First-principles data

ωB97M-V//ωB97X-D3(BJ) run on ion-pair production in the gas phase (e + RuOBr → RuBr⁺ + O⁻ + e) (remark: not checked against measurements; a ground state's spin is unsure) finished: thermochemical threshold at 0 K = 11.08 eV
CCSD(T)//ωB97X-D3(BJ) run on the gas-phase dissociative ionization e⁻ + Ni(C2H4) → Ni⁺ + C2H4 + 2 e⁻ (remark: not checked against measurements; a large triples correction) finished: thermochemical threshold at 0 K = 9.22 eV
B2GP-PLYP-D3(BJ)//ωB97X-D3(BJ) run on the gas-phase dissociative electron attachment e⁻ + YCl3(AsH3) → YCl3⁻ + AsH3 (remark: not checked against measurements) finished: thermochemical threshold at 0 K = -0.64 eV
PBE0-D3(BJ)//ωB97X-D3(BJ) run on gas-phase dissociative electron attachment e⁻ + GeMe3Br → GeMe2Br + CH3⁻ (remark: not checked against measurements) finished: thermochemical threshold at 0 K = 3.36 eV
ωB97M-V//ωB97X-D3(BJ) run on the gas-phase dissociative electron attachment e⁻ + ScCl3(PH3) → ScCl2(PH3) + Cl⁻ (remark: not checked against measurements; unsure, as CCSD(T) disagrees) finished: thermochemical threshold at 0 K = 1.56 eV
CCSD(T)//ωB97X-D3(BJ) run on gas-phase negative ion formation via e⁻ + SbO2F → SbOF⁻ + O (remark: not checked against measurements) finished: thermochemical threshold at 0 K = 0.62 eV
CCSD(T)//ωB97X-D3(BJ) run on gas-phase dissociative ionization e⁻ + SbCl2(SMe) → SbCl2 + SMe⁺ + 2 e⁻ (remark: not checked against measurements) finished: thermochemical threshold at 0 K = 11.75 eV
ωB97M-V//ωB97X-D3(BJ) run on dissociative electron ionisation of an isolated PdOCl molecule giving neutral PdCl, O⁺ and 2 outgoing electrons (remark: not checked against measurements) finished: thermochemical threshold at 0 K = 15.99 eV
ωB97M-V//ωB97X-D3(BJ) run on gas-phase dissociative electron attachment e⁻ + GeMe3(SMe) → GeMe3 + SMe⁻ (remark: not checked against measurements) finished: thermochemical threshold at 0 K = 1.57 eV
B2GP-PLYP-D3(BJ)//ωB97X-D3(BJ) run on the gas-phase dissociative electron attachment e⁻ + SiCl2(CO) → SiCl2⁻ + CO (remark: not checked against measurements) finished: thermochemical threshold at 0 K = -1.10 eV
CCSD(T)//ωB97X-D3(BJ) run on the gas-phase dissociative ionization e⁻ + CoClBr → CoCl⁺ + Br + 2 e⁻ (remark: not checked against measurements) finished: thermochemical threshold at 0 K = 12.38 eV
B2GP-PLYP-D3(BJ)//ωB97X-D3(BJ) run on the gas-phase dissociative ionization e⁻ + SbMe3 → SbMe2⁺ + CH3 + 2 e⁻ (remark: not checked against measurements) finished: thermochemical threshold at 0 K = 9.91 eV